First-principles data

When a Ga atom (neighbours O at 1.83, 1.86 and 1.87 Å; H at 1.60 Å; nearest metal In at 3.25 Å; 1.6 Å from the defect) at an O vacancy holding one H (charge -1; as H on metal; the missing O was bonded to 2 In, 1 Ga and 1 Zn; nearest metals Zn at 1.8 Å, In at 1.8 Å, Ga at 1.9 Å, In at 2.7 Å and Ga at 3.3 Å) in amorphous InGaZnO₄ quenched at 270 K/ps is calculated with HSE06 ΔSCF on r²SCAN geometries (remark: not checked against measurements; a learned potential made the glass; it may ionize in a larger cell; metals trap two of the electrons, and in HSE06 such forms are almost never as stable as charge +1; includes a lasting rearrangement of the glass; without the cell's charged background, about 0.2 eV higher per unit of positive charge), the XPS chemical shift ΔE_b of the Ga 2p level relative to its mean in the defect-free film is 0.03 eV.